trigonal Nb2W2Se7Te [P3m1, no. 156] was studied in PBE+D3(BJ), where its E_form equals -0.64 eV atom⁻¹.
Within r2SCAN+rVV10, Mn2AsCl [P3m1] (remark: not the ground state) is found to have a magnetic moment per atom of 2.38 μB/atom.
Within DFT (PBEsol), InGa4YN6 [Cm] is found to have a ⟨dNN⟩ (Y site, 4-fold coordination) of 2.192 Å.
SnTe2 [Pa-3] was studied in rSCAN, where its density of states N(E) averaged over approximately EF ± 0.4 eV equals 0.443 states/eV per atom.
trigonal Mg2Cd4S3Se3 [P3m1, no. 156] was studied in DFT (PBEsol), where its volume equals 25.6 Å3/atom.
Within GFN1-xTB (tight binding), monoclinic GeSi5N8 [Pm, no. 6] (under +3.38% shear between [001] and [010]) is found to have an effective mass of electrons of 0.89 mₑ.
beta-Fe2PO5 (external pressure of 5 GPa) was studied in r2SCAN meta-GGA, where its magnetic moment per atom equals 0.00 μB/atom.
Within PBEsol+D3(BJ), Mg2SnSiO6 [R3] (-1.5% biaxial strain in the (0001) plane) is found to have a strain energy Es of 6.573 meV atom⁻¹ and a mean in-plane stress σ∥ (positive = tensile) of -7.218 GPa.